CrW3O12 in Cm / r2SCAN (remark: doubtful) / mh* (harmonic average over directions): 1.745 m0
BiScBa2O6 in R-3, at the lattice parameters of Pb2ScBiO6 / r2SCAN (remark: doubtful) / mh* (harmonic average over directions): 1.320 m0
COTe in R3m, ε_[11-20] = +2%, uniaxial / HSE06+D3 (remark: doubtful) / mh* (harmonic average over directions): 1.776 m0
Cd6MgS7 in R3m, biaxial ε∥ = +1.5%, (0001) plane / r2SCAN / mh* (harmonic average over directions): 0.458 m0 / strain-induced change in total energy: 3.027 meV/atom / direction-averaged in-plane stress σip (positive for tension): 1.425 GPa
C16H4Cl4N4 in P-1, biaxial ε∥ = +0.5%, (001) plane / r2SCAN+rVV10 (remark: doubtful) / mh* (harmonic average over directions): 1.265 m0
LiAg2TaSe4 in I-4, -4.5% uniaxial strain along [100] / HSE06 (remark: doubtful) / mh* (harmonic average over directions): 1.287 m0
LaSO in Cmce / PBEsol+D3(BJ) (remark: doubtful) / mh* (harmonic average over directions): 0.886 m0
Ge6SSe3Te2 in P3m1, +3% biaxial strain in the (0001) plane / PBEsol (remark: doubtful: the gap is so narrow that the bands may be inverted) / mh* (harmonic average over directions): 0.144 m0
Co4LuNaO8 in F-43m / r2SCAN (remark: doubtful) / mh* (harmonic average over directions): 6.067 m0
C7H7NO3Se in P-1 / N12 (remark: doubtful) / mh* (harmonic average over directions): 4.686 m0
Ca2PdH4 in I4/mmm / LDA / mh* (harmonic average over directions): 0.866 m0 / GH: 36.13 GPa / modulus of elasticity (Hill average): 90.40 GPa / C11: 118.2 GPa / C12: 26.93 GPa
C6H7NS3 in P2_1/m / r2SCAN+D3(BJ) (remark: doubtful) / mh* (harmonic average over directions): 1.654 m0
CsPbGeO3F in P-6m2 / PBEsol / mh* (harmonic average over directions): 0.912 m0
ordered NaSe0.5S0.5 in P6_3mc, biaxial ε∥ = -1.6%, (10-10) plane / PBEsol (remark: doubtful) / mh* (harmonic average over directions): 0.613 m0
C3H4I2O2 in P2_1/c, pressurized to 1 GPa / r2SCAN+D3(BJ) / mh* (harmonic average over directions): 1.790 m0
Bi2WO6 (BWO) in Aea2, (001) in-plane biaxial strain of -4.5%, no out-of-plane cell relaxation / PBEsol (remark: doubtful) / mh* (harmonic average over directions): 1.679 m0
C5FeSe5 in C2/c / LDA / mh* (harmonic average over directions): 1.188 m0
YNaPo2 in R-3m / TM / mh* (harmonic average over directions): 0.240 m0
MgGeO3 (magnesium metagermanate) in P2_1/m, ε_[010] = +3%, uniaxial / r2SCAN+D3(BJ) (remark: doubtful) / mh* (harmonic average over directions): 3.500 m0
Cd3PbS4 in Cm / PBEsol / mh* (harmonic average over directions): 0.964 m0 / total energy with respect to the Pm-ordered phase: -1.241 meV/atom
Mg7Se6Te in R3m / PBEsol / mh* (harmonic average over directions): 0.489 m0
Mo2Ba3O9 in R-3m / r2SCAN (remark: doubtful) / mh* (harmonic average over directions): 2.656 m0
ordered WSe0.25Te1.75 in P3m1 / vdW-DF2 (remark: doubtful: the gap is so narrow that the bands may be inverted) / mh* (harmonic average over directions): 1.255 m0
In2Al4As3P3 in P3m1 / PBEsol / mh* (harmonic average over directions): 0.244 m0 / GH: 37.06 GPa / modulus of elasticity (Hill average): 95.05 GPa / C11: 129.2 GPa / C12: 48.08 GPa